| compound | space group | system | theory | remark | result |
|---|---|---|---|---|---|
| gaseous P(SMe)3⁺ | - | doublet, cation of: tris(methanethiolato)phosphine | ωB97X-D3(BJ) | - | P-S distance (center to ligand) 2.030 Å; S-P-S angle 110 degrees |
| tantalum(III) nitride (TaN) | #187 | vacancy-mediated migration of iron, occupying the Ta lattice site, associated with a missing Ta atom | RPBE on r²SCAN geometries | not checked against measurements | solute-vacancy binding energy (positive if they attract) 0.35 eV |
| cubic diamond (carbon) | - | ($\mathrm{S_{C}}$ + $\mathrm{Be_{C}}$) complex, most stable geometry for each charge state | DD-r²SCAN | - | transition level above valence band (0/-1) 5.15 eV; pressure coefficient of the transition level's height above the valence band (0/-1) 6 meV/GPa; pressure coefficient of the transition level's depth below the conduction band (0/-1) 0 meV/GPa |
| uncoated rutile-phase GeO$_2$(110) | - | ordered monolayer of the phosphonic acid C10H6F17O3P (R-PO(OH)2 → RPO3H* + H*, R = 1H,1H,2H,2H-perfluorodecyl, H* on a surface anion) | rev-vdW-DF2 | not checked against measurements; sensitive to the slab's thickness; a small difference, which magnifies errors; at one density or more, a proton has passed between the heads, so the equation gives their average form | reaction energy per added molecule (on going from 2.80 to 3.74 per nm², negative if favourable) -1.8 eV |
| vitreous HfO$_2$ | - | one triplet O2 molecule, at one cell's bottleneck, in a ring of 4 Hf and 4 O atoms, centred 1.73 Å from the nearest atom of the undisturbed glass, closest contact O to O 2.17 Å, at the transition state | r²SCAN+rVV10 | a learned potential made the glass; bonds of the glass change; the search can miss sites where the gas takes an electron or reacts; for the intact gas, which may also react with the glass; the gas is partly an ion, which semilocal DFT favours; some of the gas's spin passes to the glass; a lower path may be missing; the top is approximate, as no saddle converged | harmonic wavenumber of the guest with the glass held still (highest mode) 1130 cm-1; harmonic wavenumber of the guest with the glass held still (2nd highest mode) 390 cm-1; harmonic wavenumber of the guest with the glass held still (3rd highest mode) 370 cm-1; harmonic wavenumber of the guest with the glass held still (4th highest mode) 330 cm-1; harmonic wavenumber of the guest with the glass held still (5th highest mode) 280 cm-1 |
| zinc monoxide (ZnO) | - | ($\mathrm{Vac_{Zn}}$ + $\mathrm{In_{Zn}}$) complex, most stable geometry for each charge state | HSEsol | not checked against measurements | transition level above valence band (0/-1) 0.74 eV; pressure coefficient of the transition level's height above the valence band (0/-1) -13 meV/GPa; pressure coefficient of the transition level's depth below the conduction band (0/-1) 28 meV/GPa |
| amorphous In-Zn mixed oxide with a molar In-to-Zn ratio of 1:5 | - | O atom (neighbours Zn at 1.88 Å (which has 4 O), Zn at 2.00 Å (4 O), In at 2.03 Å (5 O); 2.5 Å from the defect) at interstitial H (charge -1; as H on metal; nearest metals Zn at 1.7 Å, Zn at 1.7 Å, Zn at 2.1 Å, Zn at 2.6 Å and In at 3.1 Å) | LAK ΔSCF on r²SCAN geometries | not checked against measurements; a learned potential made the glass; usually not the lowest form at this charge; without the cell's charged background, about 0.2 eV higher per unit of positive charge | core-level O 1s binding-energy shift (relative to its element's mean in the defect-free film) -0.97 eV |
| PF3 adsorbed on Rh(100) | - | - | detailed balance with unit sticking on r²SCAN+rVV10//rev-vdW-DF2 | the same calculation in rev-vdW-DF2 missed its lab check on binding energies | log10 of the desorption rate constant in s⁻¹ (200 °C) -7.2; log10 of the desorption rate constant in s⁻¹ (300 °C) -3.1; log10 of the desorption rate constant in s⁻¹ (400 °C) -0.3 |